{"formula": "Sn2Ge2Te3Se5", "sg": "P1, #1", "xc": "WC", "remark": "doubtful: it includes the strain energy of another functional's geometry", "energy of mixing from SnGeSe4 and SnGeTe4 in the P-42c structure [meV/atom]": -16.97}
{"formula": "Sn2Ge2Te5Se3", "sg": "P1, #1", "xc": "hybrid DFT (HSE06)", "remark": "doubtful: it includes the strain energy of another functional's geometry", "energy of mixing from SnGeSe4 and SnGeTe4 in the P-42c structure [meV/atom]": 10.50}